{"compound": "PF3 adsorbed on Al-terminated NiAl(100)", "method": "detailed balance with unit sticking on r2SCAN+rVV10//rev-vdW-DF2", "remark": "the same calculation in rev-vdW-DF2 missed its lab check on binding energies", "log₁₀ of the desorption rate coefficient in s⁻¹ at 200 °C": -10.5, "log₁₀ of the desorption rate coefficient in s⁻¹ at 300 °C": -5.9, "log₁₀ of the desorption rate coefficient in s⁻¹ at 400 °C": -2.7}
{"compound": "Al(N(CH3)2)2(Me-amd) adsorbed on Al/Cu-terminated θ-CuAl2(101)", "system": "Me-amd: N,N'-dimethylacetamidinate", "method": "detailed balance with unit sticking on rev-vdW-DF2", "remark": "this method missed its lab check on binding energies", "log₁₀ of the desorption rate coefficient in s⁻¹ at 200 °C": -0.1, "log₁₀ of the desorption rate coefficient in s⁻¹ at 300 °C": 3.8, "log₁₀ of the desorption rate coefficient in s⁻¹ at 400 °C": 6.5}
{"compound": "CoSi2(110) slab, Co/Si-terminated, with adsorbed atomic I", "method": "detailed balance with unit sticking on rev-vdW-DF2", "remark": "this method missed its lab check on binding energies", "log₁₀ of the desorption rate coefficient in s⁻¹ at 200 °C": -13.7, "log₁₀ of the desorption rate coefficient in s⁻¹ at 300 °C": -8.9, "log₁₀ of the desorption rate coefficient in s⁻¹ at 400 °C": -5.5}
{"compound": "Al(CH3CH(CH2)CH3)2(hfac) adsorbed on Al/Cu-terminated η2-CuAl(001) (axes b < c < a)", "system": "hfac: hexafluoroacetylacetonate", "method": "detailed balance with unit sticking on optB88-vdW//rev-vdW-DF2", "remark": "the same calculation in rev-vdW-DF2 missed its lab check on binding energies", "log₁₀ of the desorption rate coefficient in s⁻¹ at 200 °C": -15.3, "log₁₀ of the desorption rate coefficient in s⁻¹ at 300 °C": -9.1, "log₁₀ of the desorption rate coefficient in s⁻¹ at 400 °C": -4.7}